DFT results

| crystal | symmetry | system | functional | outward shift δz of outer Sr atoms with respect to mid-slab [angstrom] |
|---|---|---|---|---|
| Sr13Al6Si8O | C2/m | (100) surface, ending in 2 Sr over Sr | r2SCAN | -0.04 |